Simulation summary

With r²SCAN+rVV10, we obtain for AuCuHgSSnTe₃ (Cm) a theoretical band gap E_g of 0.00 eV. With r²SCAN+rVV10, we obtain for a (221̄) slab of O₃P₄S₆ (P2₁/m) a surface energy per unit area of 0.15 J m⁻².